Within r2SCAN meta-GGA, ordered Ba0.5Sr0.5FeO3 (space group P4/mmm) (shear strain of +2.25% between the [001] and [100] directions) is found to have a nearest-neighbor distance averaged over all atoms of 2.087 Å, a shortest Ba nearest-neighbour distance of 2.748 Å and a d_max from Ba to its first coordination shell of 2.824 Å.
the Ir-Ag-Ru compound Ir2AgRu4 (space group Imm2) (at the lattice parameters of Ni2AgRu4) was studied in DFT (PBEsol), where its nearest-neighbor distance averaged over all atoms equals 2.606 Å and its average Ir-site bond length (12 nearest neighbors) equals 2.644 Å.
Within r2SCAN meta-GGA, ordered Mo0.5W0.5O3 (space group P4mm) (ε_biax = -3% in the (001) plane, all other strains zero) is found to have a nearest-neighbor distance averaged over all atoms of 1.786 Å and a d_max from Mo to its first coordination shell of 1.850 Å.
oxygen (O) (space group P4_2/mnm) (at a pressure of 4 GPa) was studied in r2SCAN+D3(BJ) (remark: doubtful), where its nearest-neighbor distance averaged over all atoms equals 1.220 Å.
the rhenium germanide ReGe (space group P2_13) (at the lattice parameters of MnGe) was studied in DFT (PBEsol), where its nearest-neighbor distance averaged over all atoms equals 2.389 Å and its average Re-site bond length (13 nearest neighbors) equals 2.679 Å.
Within r2SCAN meta-GGA, titanium(III) oxyfluoride (TiOF) (space group P4_12_12) (at the lattice parameters of VOF) is found to have a nearest-neighbor distance averaged over all atoms of 1.893 Å and an average Ti-site bond length (6 nearest neighbors) of 2.004 Å.